First-principles data

Within r2SCAN, MgLa3N [Pmmm] (under biaxial strain of -2% in the (010) plane) is found to have a DOS within ~0.2 eV of E_F of 0.963 states/eV per atom, a strain energy of 5.281 meV/atom and an average in-plane normal stress (+ tensile, − compressive) of -1.480 GPa. Within LDA, HfPt2 [I4/mmm] is found to have a DOS within ~0.2 eV of E_F of 0.565 states/eV per atom and a Fermi velocity averaged over the Fermi surface of 4.157 10⁵ m/s. Within PBEsol, CdGa7 [Fm-3m] is found to have a DOS within ~0.2 eV of E_F of 0.289 states/eV per atom. Zr2Ta2NbCo [C2/m] (+1% [001] uniaxial strain) was studied in PBEsol, where its DOS within ~0.2 eV of E_F equals 0.790 states/eV per atom, its strain energy equals 0.902 meV/atom and its uniaxial tensile stress (negative in compression) equals 1.616 GPa. Within r2SCAN, Pd5Ni [P-62m] (remark: doubtful: the run may have ended in a false, metastable or unconverged electronic or spin state) is found to have a DOS within ~0.2 eV of E_F of 1.233 states/eV per atom and a degree of spin polarisation around E_F of -64.62 %. Within PBEsol, Pt2Ni [C2/m] is found to have a DOS within ~0.2 eV of E_F of 1.690 states/eV per atom, a degree of spin polarisation around E_F of -34.60 % and a largest local spin magnetic moment μ_spin of 0.644 μB. Within TM, SrRu2Ga2 [I4/mmm] is found to have a DOS within ~0.2 eV of E_F of 1.016 states/eV per atom. YCu2AlIn [I4mm] (pressure: 5 GPa) was studied in r2SCAN-L, where its DOS within ~0.2 eV of E_F equals 0.514 states/eV per atom. Fe4ZnGa3 [R-3m] was studied in PBEsol, where its DOS within ~0.2 eV of E_F equals 1.184 states/eV per atom, its degree of spin polarisation around E_F equals -74.68 % and its largest local spin magnetic moment μ_spin equals 1.284 μB. Within PBEsol, NiAs-type VS is found to have a DOS within ~0.2 eV of E_F of 0.717 states/eV per atom and a Fermi velocity averaged over the Fermi surface of 3.771 10⁵ m/s. Pd2Ga [C2/m] was studied in BEEF-vdW, where its DOS within ~0.2 eV of E_F equals 0.318 states/eV per atom. Li2IrBr2Cl4 [P-1] (+2% biaxial strain in the (001) plane) was studied in rev-vdW-DF2, where its DOS within ~0.2 eV of E_F equals 0.796 states/eV per atom, its strain energy equals 2.573 meV/atom and its average in-plane normal stress (+ tensile, − compressive) equals 1.046 GPa. Within HSE12, Au7Cu [Fmmm] is found to have a DOS within ~0.2 eV of E_F of 0.222 states/eV per atom. FeRu3 [Pmm2] was studied in LDA, where its DOS within ~0.2 eV of E_F equals 0.946 states/eV per atom and its Fermi velocity averaged over the Fermi surface equals 4.223 10⁵ m/s. Pd2Co3In2 [C2/m] was studied in LDA, where its DOS within ~0.2 eV of E_F equals 1.131 states/eV per atom, its degree of spin polarisation around E_F equals -60.93 % and its largest local spin magnetic moment μ_spin equals 1.400 μB. Within WC, ZrWCrC [P-6m2] is found to have a DOS within ~0.2 eV of E_F of 1.023 states/eV per atom. LuZrBi [P4/nmm] was studied in r2SCAN, where its DOS within ~0.2 eV of E_F equals 0.764 states/eV per atom, its Hill-averaged shear modulus G_H equals 35.16 GPa, its Hill-averaged Young's modulus equals 92.18 GPa, its elastic tensor component C11 equals 103.7 GPa, its elastic tensor component C12 equals 67.79 GPa and its elastic tensor component C13 equals 59.86 GPa. Within OFR2, TaFeNi2 [P4/mmm] is found to have a DOS within ~0.2 eV of E_F of 0.601 states/eV per atom, a Fermi velocity averaged over the Fermi surface of 2.011 10⁵ m/s, a degree of spin polarisation around E_F of -85.44 % and a largest local spin magnetic moment μ_spin of 1.036 μB. SnTe2 [P63mc] (-3% biaxial strain in the (0001) plane) was studied in r2SCAN-L, where its DOS within ~0.2 eV of E_F equals 0.359 states/eV per atom. ordered Y2LiIn0.5Ga0.5 [R-3m] was studied in MS0, where its DOS within ~0.2 eV of E_F equals 0.701 states/eV per atom. Within LDA, Ti3Pd2PtIn3 [P-62m] is found to have a DOS within ~0.2 eV of E_F of 0.875 states/eV per atom and a largest local spin magnetic moment μ_spin of 0.000 μB. CrMo7 [P4/mmm] was studied in PBEsol, where its DOS within ~0.2 eV of E_F equals 0.623 states/eV per atom. Within AM05, Sr2CuO2ClBr [I4mm] is found to have a DOS within ~0.2 eV of E_F of 0.135 states/eV per atom. Within SCAN+rVV10, In2GaS [Cmcm] (under biaxial strain of -2% in the (010) plane) is found to have a DOS within ~0.2 eV of E_F of 0.329 states/eV per atom.